DFT results

LuO8Ta2Y in P2, no. 3, +1.2% biaxial strain in the (010) plane
functional: HSE06@PBE
calculated bandgap energy: 5.98 eV

C2HfSi in P63mc, no. 186
functional: WC
calculated direct band gap: 1.002 eV

Ba2ZrTiO6 in P4/mmm, -2% uniaxial strain along [110]
functional: LDA
strain energy E_s: 4.798 meV/atom
applied uniaxial stress (σ > 0 for tension): -5.584 GPa

ClLi4P in R-3m, no. 166, +2% biaxial strain in the (0001) plane, other dimensions held
functional: MACE-MPA-0 (machine-learned potential)
strain energy E_s: 4.218 meV/atom
average in-plane normal stress (+ tensile, − compressive): 1.688 GPa

HfPbS6Ti2 in P4/mmm, no. 123
functional: rev-vdW-DF2
calculated bandgap energy: 0.00 eV

HfZr2TiO8 in Pmm2, at 3 GPa
functional: LDA
average volume per atom: 10.1 A^3/atom

GeN4SiSn in Pm, no. 6, +3% biaxial strain in the (100) plane
functional: GGA-PBE
d_max from Sn to its first coordination shell: 2.129 Å
out-of-plane strain normal to (100): -2.729 %

CdHgTe2 in P3m1, no. 156, +1% uniaxial strain along [11-20]
functional: GGA-PBEsol
a: 4.586 Å
length of lattice vector c: 7.511 Å
density: 6.844 g/cc
average nearest-neighbor distance ⟨d_NN⟩: 2.814 Å
shortest bond length from Te to its first coordination sphere: 2.811 Å
d_max from Te to its first coordination shell: 2.825 Å

Cd2Al2O5 in P-3m1, at 4 GPa
functional: vdW-DF2
average volume per atom: 11.6 A^3/atom

NbMoO5 in Amm2
functional: HSE
calculated bandgap energy: 0.00 eV

alpha-sodium aluminum dioxide, -2.4% biaxial strain in the (0001) plane
functional: GGA-PBE
out-of-plane strain normal to (0001): 0.728 %

α-titanium(II) oxide in C2/m, no. 12
functional: WC
DOS near E_F (about ±0.2 eV): 0.387 states/eV per atom

Co3Cu3Ni4 in P3m1, no. 156, -2% biaxial strain in the (0001) plane
functional: r²SCAN
DOS near E_F (about ±0.2 eV): 0.709 states/eV per atom
near-E_F spin polarization: -58.10 %
largest single-site spin moment (m_max): 1.995 Bohr magnetons

BiGa2LaO6 in P-3m1, no. 164
functional: MACE-MPA-0 (machine-learned potential)
average volume per atom: 14.2 A^3/atom

S2Sb2Te in I4/mmm, no. 139, at 2 GPa
functional: PBE+D3(BJ)
remark: doubtful
DOS near E_F (about ±0.2 eV): 0.118 states/eV per atom

CuSeTeV in Pmm2, no. 25
functional: rev-vdW-DF2
ΔH_f: -0.22 eV per atom

RbLiPb2Cl6 in P4/mmm, at 3 GPa
functional: GGA-PBE
directionally averaged hole effective mass (harmonic mean): 0.208 m₀

Co2NiIn in I4/mmm
functional: LDA
DOS near E_F (about ±0.2 eV): 1.339 states/eV per atom
average Fermi velocity: 2.201 10⁵ m/s
near-E_F spin polarization: -73.22 %
largest single-site spin moment (m_max): 1.340 Bohr magnetons

Bi4S3Te3 in R3m, no. 160, +0.5% biaxial strain in the (0001) plane
functional: PBE+D3(BJ)
average volume per atom: 29.3 A^3/atom

MgSnO3 in C2/m
functional: GGA-PBEsol
ΔH_f: -2.11 eV per atom

Al2O6ScY in P-3m1, no. 164, +2.4% biaxial strain in the (10-10) plane, other dimensions held
functional: GGA-PBEsol
strain energy E_s: 16.15 meV/atom
average in-plane normal stress (+ tensile, − compressive): 9.609 GPa

F3LiZn in Pnma, no. 62
functional: GGA-PBEsol
average volume per atom: 10.3 A^3/atom

AlBN2 in P3m1, -2.4% biaxial strain in the (0001) plane
functional: GGA-PBE
average volume per atom: 8.1 A^3/atom

BaPtSn in P-6m2, no. 187
functional: GGA-PBEsol
DOS near E_F (about ±0.2 eV): 0.805 states/eV per atom
polarization-averaged intraband plasma energy: 4.359 eV
Drude plasma frequency for light polarized in the basal plane: 4.656 eV
unscreened plasma frequency along c: 3.694 eV
directionally averaged resistivity–mean free path product: 14.94 10⁻¹⁶ Ω m²
product of resistivity and electron mean free path in the ab plane: 16.11 10⁻¹⁶ Ω m²